Calculated properties

Crystal, Symmetry, Method, Intraband plasma frequency [eV], Square root of the mean-square Fermi velocity [×10⁵ m/s], ρλ [×10⁻¹⁶ Ω m²], Smallest principal plasma frequency [eV], Maximum plasma energy ħω_p [eV], ρλ along the most favorable axis [×10⁻¹⁶ Ω m²]
triclinic Ni7IrZn4, P-1, r2SCAN meta-GGA, 2.98, 2.28, 13.9, 2.65, 3.33, 11.7
tetragonal HfAu4Zn3, P4/mmm, r2SCAN meta-GGA, 6.11, 8.08, 11.1, 6.05, 6.22, 10.6
monoclinic CuPtCl5, C2/c, r2SCAN+U+rVV10, 0.52, 1.18, 252, 0.29, 0.80, 128
monoclinic CaWB3, P21/m, r2SCAN meta-GGA, 3.50, 4.75, 20.0, 2.83, 4.07, 14.6
TiNbPd2, P4/mmm, r2SCAN meta-GGA, 5.17, 4.40, 8.74, 4.19, 5.60, 7.51
tetragonal Ca2Zn4GeSi3, P-4m2, r2SCAN meta-GGA, 4.87, 9.99, 22.7, 1.67, 5.85, 16.1
orthorhombic Ta5VW6, Immm, r2SCAN meta-GGA, 6.86, 6.07, 7.29, 6.27, 7.67, 6.01
hexagonal GdCuAl, P-62m, r2SCAN meta-GGA, 3.14, 3.67, 21.0, 2.89, 3.57, 15.6